Calculated properties

Q: What does optB88-vdW give for a Zr_i[0] center in rhombohedral Zr4SnS8 [R-3m, rhombohedral] (26-site supercell)?
A: The density of states within about 0.4 eV of the Fermi energy is 0.490 states/eV per atom.

Q: What does r2SCAN+rVV10 give for hexagonal boron nitride [P-6m2, hexagonal]?
A: The cell length a is 2.500 angstrom and the c-axis lattice parameter is 6.507 angstrom.
In experiments on BN (P-6m2), a = 2.504, c = 6.674 Å (α-BN, graphite type).